DFT results

diamond-cubic Ge (Fd-3m), interstitial F next to interstitial F, at the measured lattice, charge 0 | r2SCAN | average net Bader charge of 2 germanium atoms at a distance of 1.7 Å from the defect centre: 0.62 e | average net Bader charge of 4 germanium atoms at a distance of 3.1 Å from the defect centre: 0.02 e | average net Bader charge of 2 germanium atoms at a distance of 3.4 Å from the defect centre: 0.03 e | average net Bader charge of 4 germanium atoms at a distance of 4.1 Å from the defect centre: 0.03 e | average net Bader charge of 2 germanium atoms at a distance of 4.2 Å from the defect centre: 0.02 e | average net Bader charge of 2 germanium atoms at a distance of 5.3 Å from the defect centre: -0.01 e
Si0.5Ge0.5(100)-(2×1) with the dangling bond of every dimer atom saturated by one H, surface Ge atom (bonded to H and 2 Ge, and to Si of the adsorbate; 0.1 Å above the adsorbate-free surface's top heavy atom) beside reacted SiH2 (inserted into a surface Ge-Si bond), adsorbed at a surface density of 0.82 × 10¹⁴ per cm² | r2SCAN on r2SCAN+rVV10 geometries (remark: one random arrangement of the alloy; other products may be lower) | ground-state partial charge on Ge from Bader analysis: 0.15 e | Ge Bader charge (core-hole state, incl. hole charge): -0.25 e
rutile GeO2 (P42/mnm), F on O's site next to a vacancy of Ge, charge -3, atom: Ge with 5 O at 1.74 to 1.95 Å and 1 F at 1.90 Å, 1.9 Å from the defect | r2SCAN | ground-state q_Bader(Ge): 2.60 e | defect-induced change in the Bader charge on germanium: 0.02 e
AsGa (#216), substitutional Ge solute on the Ga site at a coherent (111) twin boundary, rotational twin, defect charge q = +1 | r2SCAN (VASP) | germanium Bader net charge at the nearest site to the fault plane: 0.5 e | distance from Ge on the site closest to the fault plane to its nearest As neighbor: 2.463 Å | off-site shift Δr(Ge) at the site closest to the fault: 0.00 Å | Bader charge of Ge far from the fault: 0.5 e | shortest Ge–As bond length far from the fault: 2.461 Å | distance of the Ge atom from its ideal site in the bulk-like region far from the fault: 0.01 Å
an extra Ge atom in amorphous SiO2, charge +1, mean over cells' lowest sites | r2SCAN (remark: a learned potential made the glass) | atoms-in-molecules (AIM) charge on Ge: 0.79 e | total magnetization: 1 Bohr magnetons
Al3Sc (Pm-3m), Ge on Sc's site | r2SCAN | partial charge on germanium from Bader analysis: -0.88 e | Ge magnetic moment: 0.0 Bohr magnetons | relaxation volume ΔV_rel: 1.7 Å³ | closest Ge-Al contact: 2.84 Å